First-principles data

Formula; Space group; Case; Method; Remark; Result
cubic zirconium carbide; #225; migration of the Ge interstitial; optB86b-vdW on r2SCAN geometries; not checked against measurements; "migration barrier (in all three dimensions) 3.07 eV; solution energy at the highest saddle (against bulk Ge) 8.63 eV; energy of the true interstitial above the lowest form, where it takes a host atom's site 1.39 eV; migration barrier as a true interstitial, never resting on a host atom's site 1.68 eV"
cubic nickel disilicide; #225; migration of the Ag interstitial; optB86b-vdW on r2SCAN geometries; not checked against measurements; "migration barrier (in all three dimensions) 0.89 eV; solution energy at the highest saddle (against bulk Ag) 4.89 eV"